Simulation summary

* 4H-silicon carbide in P6₃mc, scandium–vacancy complex (Sc_Si–Va_C), 4H polytype, charge -2, spin 1/2, on the hexagonal site of C and the quasi-cubic site of Si, about Cs symmetry, nucleus: Si with 3 C at 1.91 to 1.92 Å, 2.67 Å from the atom with the most spin: DD-PBE0 on HSE06 geometries net spin on the atom (in its Voronoi cell) 0.022 electrons